Computed values

formula	theory	remark	largest interstitial site radius, taken to the nearest atomic centre rather than the atom's surface [Å]
the Σ5 (110)/(7-10)[001] asymmetric tilt grain boundary in bcc Nb	r2SCAN meta-GGA	may depend on the cell's size	2.20
fcc Rh Σ11[1-10](441)/(-2-25) ATGB	r2SCAN meta-GGA	a lower structure may exist; may depend on the cell's size	2.05